{"compound": "4H-SiC(0001), with one H on each top Si atom", "system": "reaction Si-H* + MoOCl4 → Si-MoOCl3* + HCl, 0.98 nm² cell", "method": "HSE06-D3(BJ)//r²SCAN+rVV10", "remark": "r2SCAN+rVV10 missed its lab check on barriers; a lower path may exist; a spin crossing wasn't calculated; an electron probably moves on adsorption; on the hexagonally stacked one of this polytype's two terraces", "barrier height measured from the adsorbed state [eV]": 2.60}
{"compound": "pristine p(2×2)-reconstructed Si(100) with buckled dimers", "system": "C atom (in C2H5S; bonded to 3 H and C) of reacted EtSH (split into C2H5S (on Si) and H (on Si)), at a coverage of 0.85/nm²", "method": "PBEsol ΔSCF on r²SCAN+rVV10 geometries", "remark": "not checked against measurements; other products may be lower", "C 1s XPS chemical shift from C bound to 3 H and one C in gas-phase CH3CH2SH [eV]": -0.89}
{"compound": "initially clean amorphous HfO₂ with 10.0 O atoms per nm² each replaced by 2 F", "system": "reaction O(surface) + 2 HF(g) → 2 F(surface) + H2O(g), 1.20 nm^2 surface supercell", "method": "rev-vdW-DF2//r²SCAN+rVV10", "remark": "not checked against measurements; a rebuilt layer, which a real surface needn't reach; one patch of a glass that a learned potential made; the slab may be too thin", "mean ΔE_rxn from zero up to this coverage [eV]": -1.55, "avg. reaction energy, initial coverage 7.5 nm⁻², final coverage as stated [eV]": -1.13}
{"compound": "organosilicate glass (SiCOH) with two methyl groups to three Si (modelled as Si27C18O45H54)", "system": "one CH4 molecule, at one cell's bottleneck, centred 2.17 Å from the nearest atom of the undisturbed glass, closest contact H to H 2.23 Å", "method": "PBE0-D3(BJ) on r²SCAN+rVV10 geometries", "remark": "not checked against measurements; the glass is a bond-switching model", "percolation barrier for permeation through the glass, measured from the free gas [eV]": 0.14, "diffusion activation energy E_D (maximum along the most favourable pathway through the glass, measured from the most stable site) [eV]": 0.41}
{"compound": "indium gallium oxide (amorphous, 2 In per 1 Ga)", "system": "O atom (bonded to 3 In and 1 Ga; 2.69 Å from the defect) at interstitial H (charge -1; as H on metal; nearest metals In at 1.8 Å, In at 2.2 Å, In at 2.5 Å, In at 3.0 Å and In at 3.2 Å)", "method": "HSE06 on r²SCAN geometries", "remark": "such values missed their lab check; a learned potential made the glass; usually not the lowest form at this charge; includes a lasting rearrangement of the glass", "¹⁷O NMR quadrupolar coupling parameter C_Q [MHz]": -2.51}
{"compound": "TiO₂:In,Ta (rutile, 4 In_Ti + 4 Ta_Ti in 8 f.u.)", "system": "lowest-energy arrangement identified, zero stress, space group P4̄21m", "method": "DD-PBE0 on r²SCAN+rVV10 geometries", "remark": "not checked against measurements", "calculated energy gap [eV]": 4.41}
{"compound": "h-BN", "space_group": "P63/mmc", "system": "C on N's site, at the measured lattice, charge -1, atom: B with 1 C at 1.46 Å and 2 N at 1.47 Å, 1.5 Å from the defect", "method": "HSE06 ΔSCF on r²SCAN geometries", "remark": "such values missed their lab check, which had only other elements", "B 1s core-level binding energy shift from the defect-free crystal [eV]": -2.93}
{"compound": "InCl₃ + SiCl₂ → In(SiCl₃)Cl₂ (insertion, gas phase)", "method": "PBE0-D3(BJ)//ωB97X-D3(BJ)", "ΔH_r(T = 298 K) [kJ mol⁻¹]": -178.1}
{"compound": "Mo(110) (clean surface)", "system": "reaction [CHO2]* + Mo(CO)6 → [CHO2]Mo(CO)5* + CO at a full inhibitor layer of HCOOH (bound by HCOOH → CHO2* + ½ H2; 7.2 per nm²), simulation cell cross-section 1.54 nm²", "method": "r²SCAN+rVV10", "transition-state Mo–O distance (reacting atoms) [Å]": 2.62, "transition-state Mo–C distance (reacting atoms) [Å]": 2.70}
{"compound": "C₂H₄* dissociation to CH₂CH* and H* on the Al/Sc-terminated Al₃Sc(111) surface at a preadsorbed N coverage of 13.8 nm⁻²", "system": "cell cross-section 1.16 nm^2", "method": "optB88-vdW//rev-vdW-DF2", "remark": "the same calculation in rev-vdW-DF2 missed its lab check on clean surfaces' barriers; the surface itself rearranges; the layer rearranges into a lower form than its reference; the layer has a lower arrangement that the search missed; the barrier may be too high, as the path starts above the reactants' lowest state; counts from the reactant's rearranged layer; the top may be too high, as its layer is in a higher form than the reactant's; the layer is metastable", "activation energy from the adsorbed reactant [eV]": 2.02}
{"compound": "amorphous SiO2 with 4.1 OH per nm²", "system": "reaction O-H* + Ru(dmbd)(CO)3 → O-Ru(CO)3(dmbd·H)* (Ru(dmbd)(CO)3 = tricarbonyl(2,3-dimethylbutadiene)ruthenium) at a full inhibitor layer of butylphosphonic acid (bound by BuPO3H2 + OH* → PC4H10O3* + H2O; 3.4 per nm²), 1.45 nm² cell, gas at 10 Pa", "method": "transition-state theory on rev-vdW-DF2//r²SCAN+rVV10", "remark": "not checked against measurements; from a constrained structure, not a true saddle; one patch of a glass that a learned potential made; the final products' energy is unknown; the slab has a lower form; with estimated vibrations", "log10(r_net / s⁻¹) per site at 150 °C, competing reactions neglected": -59.8, "log10(r_net / s⁻¹) per site at 250 °C, competing reactions neglected": -48.5, "log10(r_net / s⁻¹) per site at 350 °C, competing reactions neglected": -40.9}
{"compound": "the gas-phase reaction Si(nBu)(NMe2)3 → Si(NMe2)3 + nBu", "method": "a collision-limit estimate on r²SCAN-D4//PBE0-D3(BJ)", "remark": "not checked against measurements", "log10 of an upper bound on the high-pressure rate constant in s⁻¹ at 200 °C": -15.4, "log10 of an upper bound on the high-pressure rate constant in s⁻¹ at 300 °C": -8.9, "log10 of an upper bound on the high-pressure rate constant in s⁻¹ at 400 °C": -4.4}